Simulation summary

1. La2CuScS5 (Cmc21, No. 36): DFT-r2SCAN electron DOS effective mass 2.0 m_0, conduction-band effective DOS at 300 K 7.2e+19 cm^-3, E_CB2 − E_CB1 0.30 eV, effective hole mass 0.83 m_0, effective hole mass for density of states calculations 1.0 m_0, N_v at 300 K 2.5e+19 cm^-3
2. Bi2InS4 (Pbam, No. 55): DFT-r2SCAN Bader partial charge averaged over Bi sites 1.18 e, Bader partial charge averaged over In sites 1.40 e, Bader partial charge averaged over S sites -0.94 e